Simulation summary

compound & symmetry & case & theory & remark & result \\
\hline
non-crystalline Ni$_{30}$Al$_{45}$N$_{25}$ & - & melt-quenched & PBEsol & its elements have begun to separate, so it may depend on the cell's size; not fully relaxed; a learned potential made the glass & mass density 4.67 g cm⁻³ \\
diamond-cubic germanium & #227 & substitutional Li atom ($\mathrm{Li_{Ge}}$) & HSE06 & a further charge may be stable; a charge may not be stable; this method missed its lab check & minimum stable charge state -3 e \\
a Ga vacancy near the interface of pseudomorphic Al0.25Ga0.75N on GaN(0001) & - & 4.2 Å into the Al0.25Ga0.75N from interface 1, the Ga face, (0001), of GaN against Al0.25Ga0.75N & HISS & one site in one model; a metastable level in HSE06; a broken-symmetry spin state; the same calculation in HSE06 missed its lab check & +1/0 CTL relative to the GaN VBM 1.43 eV \\
gas-phase protolysis Rh(MeCp)(chd) + N$_2$H$_4$ → Rh(NH$_2$NH)(chd) + MeCpH & - & MeCpH: 1-methylcyclopentadiene, chd: 1,3-cyclohexadiene & transition-state theory with Eckart tunneling on ωB97M-V//ωB97X-D3(BJ) & this method missed its lab check on rates & log₁₀[k$_∞$(100 °C)/(cm³ molec⁻¹ s⁻¹)] -36.5; log₁₀[k$_∞$(200 °C)/(cm³ molec⁻¹ s⁻¹)] -31.9; log₁₀[k$_∞$(300 °C)/(cm³ molec⁻¹ s⁻¹)] -28.9; log₁₀[k$_∞$(400 °C)/(cm³ molec⁻¹ s⁻¹)] -26.7 \\
the reactant complex of the gas-phase reaction HfCpCl3 + Si(OH)(OSiH3)3 → Hf(OH)Cl3 + Si(OSiH3)3(cyclo[CHCHCHCHCH]) & - & singlet; second reactant: a molecular model of a lone silanol; surface modeled: silica & PBE0-D3(BJ)//ωB97X-D3(BJ) & not checked against measurements & enthalpy relative to the separated reactants at 298 K -58.0 kJ/mol \\
amorphous Al2O3 with 7.2 F per nm² & - & etch step *AlF + *O + HF(g) + H2O(g) → *AlF-F + *O-H + H2O(g) (HF splitting its H-F bond over AlF and O, with H2O as the proton's relay), at a site with one Al that starts bonded to F at 1.78, O at 1.80, O at 1.88, O at 1.88 and O at 1.88 Å, 1.11 nm² cell & rev-vdW-DF2//r2SCAN+rVV10 & not checked against measurements; a surface atom is also pulled from its site; one patch of a glass that a learned potential made; one site of one small amorphous model; the surface is metastable, as it has a lower form & energy of reaction for infinitely separated reactants and products -1.35 eV; energy of the adsorbed products relative to the separated reactants -2.27 eV; desorption energy E$_{des}$ of the volatile product 0.92 eV \\
amorphous InZnO_x (In/Zn = 1/2) & - & Zn atom (bonded to 4 O at 1.87 to 2.13 Å), defect-free, quenched sample 6 & HSE06 on r2SCAN geometries & such values missed their lab check; a learned potential made the glass & ⁶⁷Zn quadrupole coupling C_Q (eQV_zz/h) -28.1 MHz \\
N-on-O substitutional defect near the amorphous Al$_2$O$_3$/amorphous InGaZnO$_4$ heterointerface & - & 0.4 Å into the amorphous Al2O3 from interface 2, at a site bonded to 2 Al + 2 In & HSE06 & one site in one model; a metastable level; includes a wider rearrangement of the stack; this method missed its lab check & ε(+2/+1) − E$_{VBM}$, a-InGaZnO$_4$ 2.13 eV; E$_C$ − E$_t$ (+2/+1, a-InGaZnO$_4$) 0.49 eV; ε(+2/+1) − E$_{VBM}$, a-Al$_2$O$_3$ 1.99 eV; E$_C$ − E$_t$ (+2/+1, a-Al$_2$O$_3$) 3.45 eV; ε(+1/0) − E$_{VBM}$, a-InGaZnO$_4$ 2.09 eV; E$_C$ − E$_t$ (+1/0, a-InGaZnO$_4$) 0.53 eV \\
short-circuited RuO$_2$(100)/Hf$_{0.5}$Zr$_{0.5}$O$_2$(001)/RuO$_2$(100) capacitor with a polar Pca2_1 film and O-terminated electrodes & - & 8 cation planes thick, ordered alloy, rutile RuO2 strained to fit the film, abrupt single-domain model, polarization counted from cubic fluorite, with 1/2 O removed for each outermost cation at its top interface, polarized away from the top interface, planes counted from the interface that the polarization points away from & r2SCAN+rVV10 & not checked against measurements & polar cation–anion offset (out of plane, cation plane no. 2) 0.31 angstrom; polar cation–anion offset (out of plane, cation plane no. 3) 0.27 angstrom; polar cation–anion offset (out of plane, cation plane no. 4) 0.28 angstrom; polar cation–anion offset (out of plane, cation plane no. 5) 0.28 angstrom; polar cation–anion offset (out of plane, cation plane no. 6) 0.27 angstrom; polar cation–anion offset (out of plane, cation plane no. 7) 0.26 angstrom \\
Al$_3$GaP$_4$ & #215 & C-for-P substitution ($\mathrm{C_{P}}$), an ordered alloy & r2SCAN with HSE06 band edges + a hydrogenic model with r2SCAN's band mass & this method missed its lab check & transition level ε(0/-) measured from the VBM 0.12 eV; transition level ε(0/-) measured down from the CBM 2.19 eV \\
RhSi & Pnma & Pd migration by the vacancy mechanism, on Rh's site, paired with a vacancy of Rh, axes b < a < c & r2SCAN & this method missed its lab check; an upper bound & extrinsic diffusion activation energy (fixed vacancy concentration) 2.90 eV \\
wurtzite GaN & P63mc & Be on Ga's site next to interstitial F, charge 0, C1 symmetry, local vibrational mode: the 2nd highest of 5 & RPBE at r2SCAN's lattice & may lie within the host's longitudinal optical band & harmonic frequency 770 cm-1 \\
SiI4 adsorbed on Si/Ti-terminated Ti5Si3(0001) & - & - & r2SCAN+rVV10//rev-vdW-DF2 & the same calculation in rev-vdW-DF2 missed its lab check; run without spin, with rev-vdW-DF2's change with spin added; the program warned about an electronic state; some starts fell apart, so it may be short-lived & energy of adsorption (negative = exothermic) -2.18 eV; formation energy relative to HI(g), SiH$_4$(g) and H$_2$(g) -4.94 eV \\
4H-SiC & P63mc & O on C's site next to Si on C's site, 4H polytype, charge +1, spin 1/2, on the hexagonal site of C and the quasi-cubic site of C, about Cs symmetry, nucleus: Si with 4 C at 1.88 to 1.89 Å, 2.94 Å from the atom with the most spin & r2SCAN on HSE06 geometries & this charge is never the stable one & integrated spin magnetization in the atom's Voronoi volume 0.025 electrons \\
cubic yttrium oxide & #206 & Sn-for-Y substitution ($\mathrm{Sn_{Y}}$), charge 0, spin 1/2, on the Y site with 6 O at a mean 2.28 Å, about S6 symmetry, nucleus: Y with 6 O at 2.25 to 2.33 Å, 3.51 Å from the atom with the most spin, mean of 6 alike & HSE06 & this charge is never the stable one; the isotropic part lacks core polarization & isotropic hyperfine constant a of yttrium-89 -2.68 MHz; ⁸⁹Y dipolar hyperfine coupling constant T (A∥ = A$_{iso}$ + 2T) -0.11 MHz \\
β-ZrF$_4$(100) bearing one additional ZrF$_4$ unit & - & reaction Zr* + F* + Hdmae(g) → Zr(dmae)* + HF(g) (dmae = 2-dimethylaminoethoxide) at the added Zr atom (originally bonded to 6 F), 1.54 nm² cell & rev-vdW-DF2//r2SCAN+rVV10 & not checked against measurements & energy change on ligand uptake -1.11 eV \\